TiSi2(001) (Strukturbericht C54, clean surface), surface Ti atom (bonded to 8 Si, and to Cl of the adsorbate; 0.1 Å above the adsorbate-free surface's top heavy atom) beside reacted MoO2Cl2 (split into ClMoO2 (on Si and Ti) and Cl (on Ti)), coverage 0.64 per nm²
functional: PBEsol ΔSCF on r²SCAN+rVV10 geometries
remark: its lab check passed, but had no case like this; the thin slab distorts; the surface is metastable, as it has a lower form; other products may be lower
Ti 2p3/2 chemical shift referenced to the substrate's own Ti 2p3/2 line: 0.87 eV